delafossite ScCuO₂ (R-3m) | revTPSS (remark: doubtful: it includes the strain energy of another functional's geometry) | enthalpy of formation -2.3 eV/atom
HfHgS2 (P3m1) | r²SCAN | enthalpy of formation -1.3 eV/atom
GeTi2SiSb2 (P-4m2) | HSE06 | enthalpy of formation -0.5 eV/atom
RbCuTe (P-6m2) | PET-OMat-S (machine-learned potential) | enthalpy of formation -0.6 eV/atom